DFT results

| compound | system | functional | remark | result |
|---|---|---|---|---|
| Ta(NMe2)5 adsorbed on hydroxylated monoclinic ZrO2(-111), with 4.5 bridging OH per nm² | coverage 0.75 per nm², intact | r2SCAN+rVV10 | at best metastable, as a reacted form is lower in r2SCAN+rVV10; a bond of the surface opens | net Bader charge of the adsorbate 0.00 e; vacuum energy level shift on adsorption 0.20 eV |
| atomic N adsorbed on Mo/N-terminated β-Mo2N(001) | - | rev-vdW-DF2 | - | net Bader charge of the adsorbate -1.25 e; adsorption-induced work function shift Δφ for a surface area of 1.08 nm² per adsorbate 0.07 eV; maximum harmonic vibrational wavenumber of the adsorbate 423 cm⁻¹ |
| Ir(acac)(CO)2 adsorbed on Ir(111) precovered with 1.2 acac per nm² | 1.61 nm² cell, acac: acetylacetonate | rev-vdW-DF2 | - | net Bader charge of the adsorbate -0.28 e; ΔΦ_ads -0.19 eV; maximum harmonic vibrational wavenumber of the adsorbate 3113 cm⁻¹ |
| RuCpEt(CO)2 adsorbed on Si0.5Ge0.5(100)-(2×1), with one H on each dimer atom | 0.82 intact molecules per nm² | r2SCAN+rVV10 | one random arrangement of the alloy | net Bader charge of the adsorbate -0.03 e; vacuum energy level shift on adsorption -0.27 eV |
| SiHCl2 on Si-terminated CoSi2(111) | - | rev-vdW-DF2 | - | net Bader charge of the adsorbate -0.13 e; adsorption-induced work function shift Δφ for a surface area of 1.12 nm² per adsorbate 0.44 eV; maximum harmonic vibrational wavenumber of the adsorbate 2105 cm⁻¹ |
| SiMe3(NEt2) adsorbed on TiN(111), with a full layer of O in the places of the next N, and H on one O in three | 1.08 intact molecules per nm² | r2SCAN+rVV10 | an idealized termination | net Bader charge of the adsorbate 0.11 e; change in work function on adsorption (ΔΦ) -0.45 eV |
| O3/GaAs(110) adsorption system with a bare substrate | 0.74 intact molecules per nm² | r2SCAN+rVV10 | at best metastable, as a reacted form is lower in r2SCAN+rVV10; a bond of the surface opens | net Bader charge of the adsorbate -1.37 e; vacuum energy level shift on adsorption 0.16 eV |
| octafluorocyclobutane adsorbed on Si(100)-(2×1), with one Cl on each dimer atom | 0.85 intact molecules per nm² | r2SCAN+rVV10 | - | net Bader charge of the adsorbate -0.02 e; vacuum energy level shift on adsorption -0.02 eV |
| Zr(NEtMe)4 adsorbed on 4H-SiC(0001), with one OH on each top Si atom | 0.56 intact molecules per nm² | r2SCAN+rVV10 | an idealized termination | net Bader charge of the adsorbate 0.04 e; vacuum energy level shift on adsorption -0.07 eV |
| surface-bound CHCCHCHCC on PtSi (011) in the b < a < c axis setting, Si-terminated | - | rev-vdW-DF2 | - | net Bader charge of the adsorbate -2.00 e; adsorption-induced work function shift Δφ for a surface area of 1.58 nm² per adsorbate -0.48 eV; maximum harmonic vibrational wavenumber of the adsorbate 3052 cm⁻¹ |
| CF3C(O)2CHC(CF3)O/Rh(211) adsorption system | - | rev-vdW-DF2 | - | net Bader charge of the adsorbate -1.56 e; adsorption-induced work function shift Δφ for a surface area of 1.78 nm² per adsorbate 0.36 eV; maximum harmonic vibrational wavenumber of the adsorbate 2919 cm⁻¹ |
| CF2/(2×1)-O/W(110) with half a monolayer of threefold-site O | 0.88 intact molecules per nm² | r2SCAN+rVV10 | at best metastable, as a reacted form is lower in r2SCAN+rVV10 | net Bader charge of the adsorbate -0.82 e; change in work function on adsorption (ΔΦ) 0.31 eV |
| atomic Cl adsorbed on α-cristobalite SiO2(101) with 4.9 Si-H per nm² | coverage of 0.61 × 10¹⁴ cm⁻² | r2SCAN+rVV10 | at best metastable, as a reacted form is lower in r2SCAN+rVV10 | net Bader charge of the adsorbate -0.36 e; vacuum energy level shift on adsorption 0.40 eV; absolute net spin population of the adsorbate from Hirshfeld analysis 0.39 μ_B |
| SiIOCH(CH2N(CH3)2)(CH3) on Ni/Si-terminated NiSi(111) | - | rev-vdW-DF2 | - | net Bader charge of the adsorbate -0.17 e; adsorption-induced work function shift Δφ for a surface area of 1.16 nm² per adsorbate -1.07 eV; maximum harmonic vibrational wavenumber of the adsorbate 3058 cm⁻¹ |
| RuF3 adsorbed on Al-terminated RuAl(100) precovered with 9.3 Al per nm² | 1.07 nm² cell | rev-vdW-DF2 | a bond is so stretched that an adsorbate may be little more than its pieces; an adsorbed state may be short-lived | net Bader charge of the adsorbate -3.84 e; ΔΦ_ads 0.42 eV; maximum harmonic vibrational wavenumber of the adsorbate 509 cm⁻¹ |
| SiClCH2CHCH2 adsorbed on Co/Si-terminated CoSi(100) | - | rev-vdW-DF2 | - | net Bader charge of the adsorbate -0.08 e; adsorption-induced work function shift Δφ for a surface area of 1.17 nm² per adsorbate -0.27 eV; maximum harmonic vibrational wavenumber of the adsorbate 3102 cm⁻¹ |
| hexafluoroacetylacetone (enol) adsorbed on bare θ-TaN(0001), ending in Ta | 1.12 intact molecules per nm² | r2SCAN+rVV10 | the surface is metastable, as it has a lower form; at best metastable, as a reacted form is lower in r2SCAN+rVV10 | net Bader charge of the adsorbate -2.11 e; change in work function on adsorption (ΔΦ) -0.27 eV |
| CoCp adsorbed on Co(0001) | - | rev-vdW-DF2 | - | net Bader charge of the adsorbate 0.09 e; adsorption-induced work function shift Δφ for a surface area of 0.85 nm² per adsorbate -0.78 eV; maximum harmonic vibrational wavenumber of the adsorbate 3156 cm⁻¹ |
| RuCp2 adsorbed on Ru(10-15) precovered with 1.8 (Cp) per nm² | 1.69 nm² cell | rev-vdW-DF2 | - | net Bader charge of the adsorbate -0.37 e; ΔΦ_ads -0.41 eV; maximum harmonic vibrational wavenumber of the adsorbate 3142 cm⁻¹ |
| H2 on β-Si3N4(0001) with surface coverages of 6.0 NH2/nm² and 6.0 NH/nm² | 0.67 intact molecules per nm² | r2SCAN+rVV10 | - | net Bader charge of the adsorbate -0.01 e; vacuum energy level shift on adsorption 0.02 eV |
| Al(N(CH3)2)(Me-amd) adsorbed on Al/Sc-terminated Al3Sc(111) | Me-amd: N,N'-dimethylacetamidinate | rev-vdW-DF2 | - | net Bader charge of the adsorbate -0.10 e; adsorption-induced work function shift Δφ for a surface area of 2.03 nm² per adsorbate -0.74 eV; maximum harmonic vibrational wavenumber of the adsorbate 3055 cm⁻¹ |
| RuO4 adsorbed on the clean Mo(110) surface | 0.89 intact molecules per nm² | r2SCAN+rVV10 | partly dissociated, with a bond stretched by over 18%; at best metastable, as a reacted form is lower in r2SCAN+rVV10 | net Bader charge of the adsorbate -2.58 e; change in work function on adsorption (ΔΦ) 0.23 eV |
| OH(ads) on Al-terminated CuAl2(001), θ phase | - | rev-vdW-DF2 | - | net Bader charge of the adsorbate -0.96 e; adsorption-induced work function shift Δφ for a surface area of 1.46 nm² per adsorbate -0.21 eV; maximum harmonic vibrational wavenumber of the adsorbate 3577 cm⁻¹ |
| AlMe2(OiPr) adsorbed on a free monolayer of MoS2, with one top S in 16 missing | 0.72 intact molecules per nm² | r2SCAN+rVV10 | - | net Bader charge of the adsorbate 0.03 e; vacuum energy level shift on adsorption 0.11 eV |
| Al(CH3)3F(ads) on RhAl(110) with Al/Rh termination | - | rev-vdW-DF2 | some starts fell apart, so it may be short-lived | net Bader charge of the adsorbate -0.70 e; adsorption-induced work function shift Δφ for a surface area of 1.01 nm² per adsorbate 0.03 eV; maximum harmonic vibrational wavenumber of the adsorbate 3022 cm⁻¹ |
| O2 adsorbed on hydroxylated monoclinic HfO2(-111), with 2.3 terminal OH and 2.3 bridging OH per nm² | coverage 0.76 per nm², intact | r2SCAN+rVV10 | - | net Bader charge of the adsorbate -0.01 e; vacuum energy level shift on adsorption -0.11 eV; absolute net spin population of the adsorbate from Hirshfeld analysis 1.95 μ_B |
| AlMe3 adsorbed on the bare (100) surface of ZrN | 0.73 intact molecules per nm² | r2SCAN+rVV10 | - | net Bader charge of the adsorbate -0.03 e; change in work function on adsorption (ΔΦ) 0.16 eV |
| SiIOC(CH3)(CHC(CH3)(O)) adsorbed on Ru/Si-terminated CsCl-type RuSi(110) | - | rev-vdW-DF2 | - | net Bader charge of the adsorbate -0.01 e; adsorption-induced work function shift Δφ for a surface area of 0.97 nm² per adsorbate -0.70 eV; maximum harmonic vibrational wavenumber of the adsorbate 3062 cm⁻¹ |
| GaEt3 adsorbed on hydroxylated bixbyite Y2O3(111), with 3.1 bridging OH per nm² | coverage 0.52 per nm², intact | r2SCAN+rVV10 | - | net Bader charge of the adsorbate -0.16 e; vacuum energy level shift on adsorption 0.40 eV |
| Ni(iPr-amd)2 adsorbed on Al/Ni-terminated NiAl(110) precovered with 8.5 H per nm² | 1.64 nm² cell, iPr-amd: N,N'-diisopropylacetamidinate | rev-vdW-DF2 | - | net Bader charge of the adsorbate -0.34 e; ΔΦ_ads -1.62 eV; maximum harmonic vibrational wavenumber of the adsorbate 3056 cm⁻¹ |
| HfCl4 adsorbed on amorphous Si2N2O with 1.7 NH2, 3.4 OH and 3.4 NH per nm² | coverage 0.85 per nm², intact | r2SCAN+rVV10 | one small patch, and a learned potential made the glass; the surface is metastable, as it has a lower form | net Bader charge of the adsorbate -0.12 e; vacuum energy level shift on adsorption 1.21 eV |
| atomic N adsorbed on amorphous Al2O3 with 7.2 F per nm² | coverage 0.90 per nm² | r2SCAN+rVV10 | one small patch, and a learned potential made the glass; the surface is metastable, as it has a lower form; a bond of the surface opens | net Bader charge of the adsorbate -0.87 e; vacuum energy level shift on adsorption 0.19 eV; absolute net spin population of the adsorbate from Hirshfeld analysis 0.55 μ_B |